First-principles data

When an isolated pair of neutral Cs and Au atoms (lowest electronic state found, relative to the separate atoms) is calculated with scalar-relativistic CCSD(T) (remark: not checked against measurements), the interaction energy at a separation of 1.8 Å is 10.67 eV, the interaction energy at a separation of 2 Å is 3.573 eV, the interaction energy at a separation of 2.2 Å is 0.263 eV and the interaction energy at a separation of 2.4 Å is -1.361 eV. When the Li + Li system (two neutral atoms in free space) (zero of energy at infinitely separated atoms, lowest electronic state obtained) is calculated with scalar-relativistic LDA (remark: not checked against measurements), the interaction energy at a separation of 0.6 Å is 28.51 eV, the interaction energy at a separation of 0.7 Å is 17.87 eV, the interaction energy at a separation of 0.8 Å is 11.76 eV, the interaction energy at a separation of 0.9 Å is 8.188 eV, the interaction energy at a separation of 1 Å is 6.030 eV and the interaction energy at a separation of 1.1 Å is 4.655 eV. When the Fe + Fe system (two neutral atoms in free space) (zero of energy at infinitely separated atoms, lowest electronic state obtained) is calculated with scalar-relativistic LDA (remark: not checked against measurements), the interaction energy at a separation of 0.25 Å is 7351.1 eV, the interaction energy at a separation of 0.3 Å is 4722.2 eV, the interaction energy at a separation of 0.35 Å is 3202.7 eV, the interaction energy at a separation of 0.4 Å is 2270.1 eV, the interaction energy at a separation of 0.45 Å is 1586.6 eV and the interaction energy at a separation of 0.5 Å is 1100.7 eV. We ran scalar-relativistic LDA on a two-atom system of uncharged Mn and Sb in free space (zero of energy at infinitely separated atoms, lowest electronic state obtained) (remark: not checked against measurements) and found that its interaction energy at a separation of 1.3 Å is 42.64 eV, its interaction energy at a separation of 1.4 Å is 27.30 eV, its interaction energy at a separation of 1.5 Å is 17.12 eV, its interaction energy at a separation of 1.6 Å is 9.891 eV, its interaction energy at a separation of 1.8 Å is 2.154 eV and its interaction energy at a separation of 2 Å is -0.970 eV.